We ran DFT-PBEsol on tetragonal SnHgZn2S4 (space group I-42m) (-3% (001) biaxial strain, out-of-plane dimension fixed) (remark: doubtful) and found that its electron effective mass is 0.49 m₀.

We ran DFT-HSE06 on rhombohedral BiFeO3 ((11-20)-plane biaxial strain: +1%) and found that its electron effective mass is 2.24 m₀.

We ran DFT-HSE06 on monoclinic Rb2HgSe2 (space group C2/m) and found that its electron effective mass is 0.35 m₀.

We ran DFT-r2SCAN on titanite-type CaGe2O5 (space group C2/c) (at 16 GPa) and found that its electron effective mass is 0.38 m₀.

We ran r2SCAN+D3(BJ)-ATM on rhombohedral CIn4Cl6O (space group R3m) (at 1 GPa) (remark: doubtful) and found that its electron effective mass is 0.54 m₀.

When orthorhombic CdZnSnO4 (space group Pmma) (-1% [001] uniaxial strain) is calculated with DFT-r2SCAN, the electron effective mass is 0.20 m₀.

We ran DFT-PBEsol on orthorhombic In2O3 (space group Cmc2_1) ((001)-plane biaxial strain: -1.5%) and found that its electron effective mass is 0.28 m₀. As measured, unstrained In2O3 (Ia-3) has an electron mass of 0.3 m_e (crystalline).

We ran HLE17 on orthorhombic Ga2STe2 (space group Imm2) ((100)-plane biaxial strain: -0.75%) and found that its electron effective mass is 0.23 m₀.

We ran TASK on rhombohedral Mg2Zn2S3Te (space group R3m) and found that its electron effective mass is 0.27 m₀.

We ran r2SCAN+D3(BJ) on triclinic C16H8N2 (space group P-1) (at 4 GPa) and found that its electron effective mass is 1.40 m₀.

When tetragonal HgBr (space group I4/mmm) is calculated with HSE06+D3, the electron effective mass is 0.36 m₀.

We ran DFT (LDA) on rhombohedral CsRbSn2O3 (space group R-3m) (under +2.4% shear between [1-100] and [0001]) (remark: doubtful: the result may have an error that comes from the set-up or the analysis) and found that its electron effective mass is 0.23 m₀.